First-principles data

When cubic ZrFeRhTl (F-43m) is calculated with LDA, the density of states within about 0.2 eV of the Fermi energy is 0.333 states/eV per atom and the mean Fermi speed is 2.621 10⁵ m/s.
We ran r²SCAN on tetragonal Ti3MoRu3Co (P4mm) (+2% (100) biaxial strain) and found that its density of states within about 0.2 eV of the Fermi energy is 0.447 states/eV per atom, its spin polarisation near the Fermi level is 2.91 % and its largest atomic spin magnetic moment is 1.699 μB.
We ran r²SCAN on Ge2Sn3C3 (Pm) (+0.75% uniaxial strain along [100]) and found that its density of states within about 0.2 eV of the Fermi energy is 0.045 states/eV per atom, its E(ε) − E(0) is 0.413 meV/atom and its uniaxial stress (+ tensile, − compressive) is 1.022 GPa.
We ran LDA on orthorhombic ScAgAlSn (Pmmm) and found that its density of states within about 0.2 eV of the Fermi energy is 0.325 states/eV per atom, its mean Fermi speed is 7.316 10⁵ m/s, its shear modulus (VRH average) is 49.17 GPa, its Young's modulus (Voigt–Reuss–Hill average) is 126.1 GPa, its ν (Hill average) is 0.283 and its longitudinal wave velocity of the polycrystalline aggregate is 4.902 km s⁻¹.
We ran OFR2 on tetragonal NbRu8 (I4/mmm) and found that its density of states within about 0.2 eV of the Fermi energy is 1.111 states/eV per atom.
When tetragonal ScRh5Sb (P4/mmm) (constrained to the ScPd5Sb lattice) is calculated with PBEsol+SOC, the density of states within about 0.2 eV of the Fermi energy is 1.116 states/eV per atom.
When rhombohedral TiCr4Mo2 (R-3m) is calculated with SG4, the density of states within about 0.2 eV of the Fermi energy is 0.556 states/eV per atom.
When monoclinic La2Pd4Pt2Al (C2/m) (+3.6% uniaxial deformation along [001], cell otherwise fixed) is calculated with r²SCAN-L, the density of states within about 0.2 eV of the Fermi energy is 0.398 states/eV per atom.
When trigonal IrCu4Ag (P3m1) (under uniaxial strain of +3% in the [11-20] direction) is calculated with r²SCAN+SOC (remark: doubtful: the average over energy may be far from the value at the Fermi level itself, and can even change the other way), the density of states within about 0.2 eV of the Fermi energy is 0.469 states/eV per atom.
We ran SCAN on tetragonal Ag3In2Sn2 (I4mm) and found that its density of states within about 0.2 eV of the Fermi energy is 0.291 states/eV per atom.
We ran HSE06 on hexagonal TiPdGe (P-6m2) and found that its density of states within about 0.2 eV of the Fermi energy is 0.304 states/eV per atom, its shear modulus (VRH average) is 66.28 GPa, its Young's modulus (Voigt–Reuss–Hill average) is 175.4 GPa, its stiffness matrix element C11 is 289.4 GPa, its stiffness matrix element C12 is 164.6 GPa and its stiffness matrix element C13 is 85.41 GPa.
When hexagonal LaYNi4Ga2 (P-6m2) is calculated with TPSS, the density of states within about 0.2 eV of the Fermi energy is 0.662 states/eV per atom.
When hexagonal La3O (P6_322) (constrained to the Y3O lattice) is calculated with HSE06, the density of states within about 0.2 eV of the Fermi energy is 0.873 states/eV per atom.
When Sr4PdAu3 (Pmm2) (+1.5% uniaxial strain along [001]) is calculated with r²SCAN (remark: doubtful), the density of states within about 0.2 eV of the Fermi energy is 0.475 states/eV per atom.
We ran HLE17 on tetragonal LaZn3Al (I4mm) (under uniaxial strain of -0.8% in the [110] direction) and found that its density of states within about 0.2 eV of the Fermi energy is 0.645 states/eV per atom.
When monoclinic TaNb2Mo3 (P2/m) (-0.5% (001) biaxial strain) is calculated with r²SCAN, the density of states within about 0.2 eV of the Fermi energy is 0.649 states/eV per atom, the E(ε) − E(0) is 0.734 meV/atom and the ⟨σ∥⟩ (tension positive) is -1.120 GPa.
We ran LDA on orthorhombic Hf3MoCo2Ge3 (Amm2) and found that its density of states within about 0.2 eV of the Fermi energy is 0.545 states/eV per atom.
We ran GFN1-xTB (tight binding) on 1T-NbS2 (P-3m1) (under uniaxial strain of +2% in the [11-20] direction) and found that its density of states within about 0.2 eV of the Fermi energy is 1.143 states/eV per atom, its mean Fermi speed is 2.002 10⁵ m/s, its E(ε) − E(0) is 2.123 meV/atom and its uniaxial stress (+ tensile, − compressive) is 1.841 GPa.
When monoclinic Ti2Mo (C2/m) is calculated with MS0, the density of states within about 0.2 eV of the Fermi energy is 1.069 states/eV per atom.
We ran BEEF-vdW on cubic Cr3In (Pm-3n) and found that its density of states within about 0.2 eV of the Fermi energy is 0.918 states/eV per atom.
When Hf3SSe3Te2 (Cm) (-1.6% biaxial strain in the (100) plane) is calculated with rev-vdW-DF2, the density of states within about 0.2 eV of the Fermi energy is 0.166 states/eV per atom, the E(ε) − E(0) is 2.668 meV/atom and the ⟨σ∥⟩ (tension positive) is -0.963 GPa.
We ran r²SCAN on tetragonal BeCu2PbTe4 (I-4) and found that its density of states within about 0.2 eV of the Fermi energy is 0.252 states/eV per atom.
When orthorhombic Sc3S (Cmcm) is calculated with revTPSS, the density of states within about 0.2 eV of the Fermi energy is 0.943 states/eV per atom.
We ran SCAN on tetragonal FeAlPb (I4mm) and found that its density of states within about 0.2 eV of the Fermi energy is 0.540 states/eV per atom, its mean Fermi speed is 5.109 10⁵ m/s, its spin polarisation near the Fermi level is -40.37 % and its largest atomic spin magnetic moment is 2.611 μB.